{"compound": "amorphous InGaZnO4", "system": "Ga atom (bonded to 4 O; 3.87 Å from the defect) at an O vacancy (charge +2; the missing O was bonded to 2 Ga and 1 Zn; nearest metals Ga at 2.3 Å, Zn at 2.4 Å, Ga at 2.4 Å, Ga at 3.1 Å and In at 3.5 Å)", "method": "r2SCAN", "remark": "not checked against measurements; a learned potential made the glass; without the cell's charged background, about 0.2 eV higher per unit of positive charge; with the core hole its sign may differ", "initial-state Ga 1s core-level shift (CLS) from the mean Ga binding energy in the defect-free film [eV]": -0.03, "Ga 1s BE shift (initial state only, same atom, defective minus pristine) [eV]": 0.07}